At the HSE06 on r2SCAN+rVV10 geometries level, a freestanding (110)-oriented film of rocksalt GaN (Fm-3m, 5 cation layers thick) (clean surface) (remark: not checked against measurements) shows an energy of the crystal that it was cut from relative to the bulk wurtzite (P63mc) phase of 967.8 meV per cation.